First-principles data

cubic ruthenium monoaluminide (RuAl) (space group No. 221), shear plane (110), shear direction [001], isotropic tension held at 2 GPa, remaining stresses relaxed, with the hydrostatically expanded crystal as the stress and strain reference
functional: r2SCAN
remark: run without spin, though a magnetic state lies lower at the highest stress
distance between the Ru-Al neighbours that the load stretches most (at 0% shear strain): 2.589 Å
distance between the Ru-Al neighbours that the load stretches most (at 1.4% shear strain): 2.607 Å
distance between the Ru-Al neighbours that the load stretches most (at 3.5% shear strain): 2.636 Å
distance between the Ru-Al neighbours that the load stretches most (at 7% shear strain): 2.688 Å
distance between the Ru-Al neighbours that the load stretches most (at 10.5% shear strain): 2.746 Å
distance between the Ru-Al neighbours that the load stretches most (at 14% shear strain): 2.808 Å